Simulation summary

| compound | symmetry | theory | result |
|---|---|---|---|
| ordered RhIn0.75Ga0.25 | Im-3m | r2SCAN+rVV10 | bulk modulus 187 GPa |
| ScHfN2 | P4/mmm | r²SCAN | bulk modulus 252 GPa |
| YbBr2 | Pbcn | r²SCAN | E_f -2.18 eV per atom |
| Sr2NiIr2 | P4/mbm | r²SCAN | E_f -0.01 eV per atom |